Calculated properties

Calculations on monoclinic MnAsSe₄ (space group C2/m, No. 12) with rVV10 yield a formation energy per atom of -0.22 eV/atom.
Calculations on rhombohedral Ca₄Pt₃ (space group R3̄m, No. 166) with PET-OMat-S (machine-learned potential) yield a formation energy per atom of -0.83 eV/atom.
With r2SCAN+SOC, we obtain for tetragonal SrIr₂Si₂ (space group I4/mmm, No. 139) a formation energy per atom of -0.94 eV/atom.
Calculations on Au3AgSn3 (space group R-3) with PET-OMat-S (machine-learned potential) yield a formation energy per atom of -0.12 eV/atom.
Calculations on orthorhombic CrRu₃ (space group Pmmn, No. 59) with HSE06 (remark: doubtful: it includes the strain energy of another functional's geometry) yield a formation energy per atom of 0.34 eV/atom.
Calculations on monoclinic Ta₄Ti₃VFe₄ (space group P2/m, No. 10) with PBEsol yield a formation energy per atom of -0.22 eV/atom.
With WC, we obtain for orthorhombic HfTi₂Ir₂PdZnIn₂ (space group Amm2, No. 38) (remark: doubtful: it includes the strain energy of another functional's geometry) a formation energy per atom of -0.58 eV/atom.
Calculations on hexagonal IrRhZn₄Si₂ (space group P6̄m2, No. 187) with PBEsol yield a formation energy per atom of -0.42 eV/atom.
With mBEEF, we obtain for orthorhombic perovskite ScAlO₃ (remark: doubtful: it includes the strain energy of another functional's geometry) a formation energy per atom of -3.56 eV/atom.
With MACE-MPA-0 (machine-learned potential), we obtain for tetragonal Ba₂NbO₄ (space group I4/mmm, No. 139) a formation energy per atom of -2.84 eV/atom.
Calculations on orthorhombic GaAl₇Sb₇As (space group Pmm2, No. 25) with SevenNet-l3i5 (machine-learned potential) yield a formation energy per atom of -0.20 eV/atom.
Calculations on tetragonal HfTi₂Ga₂ (space group P4/mbm, No. 127) with OFR2 (remark: doubtful: it includes the strain energy of another functional's geometry) yield a formation energy per atom of -0.45 eV/atom.